crystal & space group & case & functional & remark & result & lab value \\
\hline
NbRu2Al & Fm-3m & - & vdW-DF3-opt1 & - & electronic density of states near the Fermi level (within about 0.4 eV) 0.124 states/eV per atom & - \\
Ti$_8$Nb & I4/mmm & (001) surface, 8.0 Å film & hybrid DFT (HSE06) & - & electronic density of states near the Fermi level (within about 0.2 eV) 1.116 states/eV per atom & - \\
Ca$_2$Al$_2$O$_5$ (dicalcium aluminate) & Ima2 & silver substituting for aluminum (4-fold site), 1 in 8 & hybrid DFT (HSE06) & doubtful: it includes the strain energy of another functional's geometry & substitution energy 10.13 eV & - \\
fluorite-type cobalt disilicide & - & chromium substituting for cobalt, 1 in 8 & DFT (r2SCAN) & - & electronic density of states near the Fermi level (within about 0.4 eV) 0.346 states/eV per atom & - \\
Hf$_2$ZrN$_4$ & Cmcm & neutral hafnium-on-zirconium antisite defect, 42-atom cell & DFT (r2SCAN) & - & mean radial shift ⟨Δr⟩ of the defect's first neighbours (negative if inward) -0.015 angstrom; largest host-atom relaxation distance 0.022 angstrom & - \\
NaTl2CrCl6 & P-3m1 & - & DFT-PBEsol & - & lowest zone-center optical phonon frequency (negative if imaginary) 10.76 cm⁻¹ & - \\
CrCo$_5$Al$_4$ & P4/mmm & - & MACE-MPA-0 (machine-learned potential) & - & cell volume per atom 11.6 Å³ per atom & - \\
Fe$_3$AlGe & - & (10-11)-oriented film, about 8 Å thick (on the ordered crystal's own axes) & hybrid DFT (HSE06) & - & electronic density of states near the Fermi level (within about 0.2 eV) 0.416 states/eV per atom; DOS spin polarization near E$_F$ 0.18 %; maximum atom-resolved spin moment 2.837 μB & - \\
AlN & F-43m & Co substituting for Al, 3.7% Co & DD-RSH-CAM & doubtful & theoretical width of the largest electronic gap close to E$_F$ 4.064 eV & undoped AlN (zincblende, F-43m): band gap = 5.4 eV (0 K) \\
CoPtSe$_4$ & C2/m & free-standing 2D crystal, 2 layers & r²SCAN+rVV10 & - & electronic density of states near the Fermi level (within about 0.2 eV) 0.545 states/eV per atom & - \\
ordered In$_{0.2}$Al$_{0.8}$P & I-4 & (100) surface, 8.8 Å film & hybrid DFT (HSE06) & - & theoretical electronic band gap 1.10 eV & - \\
YCu$_2$O$_4$ & I4$_1$/a & - & hybrid DFT (HSE06) & - & maximum atom-resolved spin moment 0.458 μB & - \\
ordered Hg$_{0.4}$Zn$_{0.1}$Cd$_{0.5}$S$_{0.6}$Te$_{0.4}$ & Cm & - & DFT-PBEsol & - & ΔE$_{mix}$ vs. R3m Hg$_2$Cd$_3$S$_3$Te$_2$ and R3m Hg$_2$Zn$_3$S$_3$Te$_2$ -9.776 meV atom⁻¹ & - \\
ordered Mg$_{0.5}$Zn$_{0.5}$Ga$_2$O$_4$ & C2/m & cadmium substituting for gallium (4-fold site), 1 in 8 & r²SCAN+D4 & - & substitution energy 3.97 eV & - \\
BaPd3Ga4 & P4/mmm & - & r²SCAN+SOC & - & electronic density of states near the Fermi level (within about 0.4 eV) 0.417 states/eV per atom & - \\
ordered RbAl$_{0.25}$In$_{0.75}$BiH & P3m1 & - & PBEsol+D3(BJ) & doubtful: it includes the strain energy of another functional's geometry & E$_f$ -0.27 eV atom⁻¹ & - \\
Co$_2$Pt & Pnma & (100) surface, 5.1 Å film & DFT (LDA) & - & total magnetic moment per atom 1.35 μB/atom & - \\
RbScCr$_2$O$_8$ & C2/m & fluorine substituting for oxygen (site 1 of 3), 1 in 24 & PBE0 & doubtful & theoretical width of the largest electronic gap close to E$_F$ 3.383 eV & - \\
MgZrPdCu & F-43m & (110) surface, 9.1 Å film & DFT (r2SCAN) & - & surface energy σ 1.48 J m⁻² & - \\
Ba$_5$Sb$_2$O$_2$ & C2/m & - & hybrid DFT (HSE06) & - & theoretical electronic band gap 1.59 eV & - \\
Fe$_4$Co$_5$ & I4/mmm & - & PBEsol+DMFT & - & largest local d moment surviving at long times in the paramagnet 2.241 μB; highest instantaneous on-site magnetic moment of the d electrons 2.586 μB & - \\
LaIrGe & P6$_3$/mmc & (11-20) surface, 8.5 Å film & DFT (r2SCAN) & - & surface energy σ 1.23 J m⁻² & - \\
Y$_2$PdAu$_3$Al$_4$ & P-4m2 & iron substituting for palladium, 1 in 4 & DFT-PBEsol & - & substitution energy 1.78 eV & - \\
Ca3GaO & Pm-3m & Ge substituting for Ga, 1 in 8 & hybrid DFT (HSE06) & doubtful & substitution energy -0.80 eV & - \\
Hf$_2$Pt$_2$AlSb & Fdd2 & - & hybrid DFT (HSE06) & - & theoretical width of the largest electronic gap close to E$_F$ 1.367 eV; theoretical gap between the highest occupied and lowest unoccupied levels 1.367 eV & - \\
Ta$_2$Si (ditantalum silicide) & Pnma & neutral silicon-on-tantalum antisite defect (9-fold site), 24-atom cell, Si-rich & hybrid DFT (HSE06) & doubtful: it includes the strain energy of another functional's geometry & E$_f$ 1.86 eV & - \\
Zr$_5$Ru$_6$Al & C2/m & hafnium substituting for zirconium (site 3 of 3), 1 in 10 & hybrid DFT (HSE06) & - & electronic density of states near the Fermi level (within about 0.4 eV) 0.194 states/eV per atom & - \\
Nb2WCrC2 & P4mm & - & HISS & - & theoretical electronic band gap 0.00 eV & - \\
Y$_2$Pt$_5$Si$_2$ & P4/mmm & neutral vacant silicon site, 36-atom cell & r²SCAN-L & - & electronic density of states near the Fermi level (within about 0.4 eV) 0.384 states/eV per atom & - \\
ordered Be$_3$Cd$_{0.5}$Hg$_{0.5}$S$_4$ & F-43m & - & hybrid DFT (HSE06) & - & theoretical electronic band gap 3.61 eV & - \\
ordered Cd$_{0.4}$Hg$_{0.2}$Zn$_{0.4}$Se & R3m & (11-20) surface, 6.3 Å film & HISS & - & theoretical minimum direct band gap 2.564 eV & - \\
PtBi$_2$Se & R-3m & neutral vacant selenium site, 28-atom cell, from the pure elements & PET-OMat-S (machine-learned potential) & - & E$_f$ 0.71 eV & - \\